First-principles data

K2Co3ScF12 (C2/m, no. 12)
functional: r2SCAN+U shifted to the HSE06 gap
long-wavelength index of refraction: 1.51
ion-clamped dielectric constant: 2.29
refractive index n (λ = 589 nm): 1.55
birefringence Δn at long wavelengths: 0.128
Δn at 589 nm: 0.219
direct-transition absorption onset at α = 1 × 10⁴ cm⁻¹: 1.91 eV

BiCuO2 (C2/m, no. 12)
functional: r2SCAN shifted to the HSE06 gap
long-wavelength index of refraction: 2.33
ion-clamped dielectric constant: 5.44
refractive index n (λ = 589 nm): 2.49
birefringence Δn at long wavelengths: 0.136
Δn at 589 nm: 0.167
direct-transition absorption onset at α = 1 × 10⁴ cm⁻¹: 2.65 eV

2H-NaTaS2
functional: r2SCAN shifted to the HSE06 gap
long-wavelength index of refraction: 3.13
ion-clamped dielectric constant: 9.80
refractive index n (λ = 589 nm): 4.28
birefringence Δn at long wavelengths: 0.742
Δn at 589 nm: 1.916
direct-transition absorption onset at α = 1 × 10⁴ cm⁻¹: 1.93 eV

La3BiS6 (R-3, no. 148)
functional: r2SCAN shifted to the HSE06 gap + spin-orbit coupling
long-wavelength index of refraction: 2.55
ion-clamped dielectric constant: 6.48
refractive index n (λ = 589 nm): 2.80
birefringence Δn at long wavelengths: 0.064
Δn at 589 nm: 0.094
direct-transition absorption onset at α = 1 × 10⁴ cm⁻¹: 2.61 eV

strontium metasilicate (Pna21, no. 33)
functional: r2SCAN shifted to the HSE06 gap
long-wavelength index of refraction: 1.55
ion-clamped dielectric constant: 2.39
refractive index n (λ = 589 nm): 1.56
birefringence Δn at long wavelengths: 0.027
Δn at 589 nm: 0.028
reciprocal dispersive power: 65
lab value: SrSiO3 (monoclinic): refractive index = 1.599 (at 589 nm, smaller of two listed indices)

Fr2KYbCl6 (Fm-3m, no. 225)
functional: r2SCAN+rVV10 shifted to the HSE06 gap
long-wavelength index of refraction: 1.59
ion-clamped dielectric constant: 2.54
refractive index n (λ = 589 nm): 1.61
reciprocal dispersive power: 52
direct-transition absorption onset at α = 1 × 10⁴ cm⁻¹: 3.90 eV
computed absorption onset relative to the band gap: 0.04 eV

potassium tetrabromomercurate(II) (Pbam, no. 55)
functional: r2SCAN+rVV10 shifted to the HSE06 gap
long-wavelength index of refraction: 1.86
ion-clamped dielectric constant: 3.45
refractive index n (λ = 589 nm): 1.93
birefringence Δn at long wavelengths: 0.091
Δn at 589 nm: 0.109
reciprocal dispersive power: 16

inverse trirutile V2WO6
functional: r2SCAN+U shifted to the HSE06 gap
long-wavelength index of refraction: 2.49
ion-clamped dielectric constant: 6.20
refractive index n (λ = 589 nm): 2.78
birefringence Δn at long wavelengths: 0.026
Δn at 589 nm: 0.181
direct-transition absorption onset at α = 1 × 10⁴ cm⁻¹: 2.33 eV

SrPbS2 (P4/mmm, no. 123)
functional: r2SCAN+rVV10 shifted to the HSE06 gap
long-wavelength index of refraction: 2.93
ion-clamped dielectric constant: 8.61
refractive index n (λ = 589 nm): 3.53
birefringence Δn at long wavelengths: 0.027
Δn at 589 nm: 0.025
direct-transition absorption onset at α = 1 × 10⁴ cm⁻¹: 1.52 eV

Ba2Tb2Mn4O11 (Ibam, no. 72)
functional: r2SCAN+U shifted to the HSE06 gap
long-wavelength index of refraction: 2.21
ion-clamped dielectric constant: 4.88
refractive index n (λ = 589 nm): 2.32
birefringence Δn at long wavelengths: 0.059
Δn at 589 nm: 0.130
reciprocal dispersive power: 12

Cs2NpI2Br4 (I4/mmm)
functional: r2SCAN+rVV10 shifted to the HSE06 gap
long-wavelength index of refraction: 1.89
ion-clamped dielectric constant: 3.58
refractive index n (λ = 589 nm): 1.96
birefringence Δn at long wavelengths: 0.051
Δn at 589 nm: 0.072
direct-transition absorption onset at α = 1 × 10⁴ cm⁻¹: 2.91 eV

AgGeF6 (C2/m)
functional: r2SCAN+rVV10 shifted to the HSE06 gap
long-wavelength index of refraction: 1.57
ion-clamped dielectric constant: 2.48
refractive index n (λ = 589 nm): 1.62
birefringence Δn at long wavelengths: 0.174
Δn at 589 nm: 0.212
direct-transition absorption onset at α = 1 × 10⁴ cm⁻¹: 3.25 eV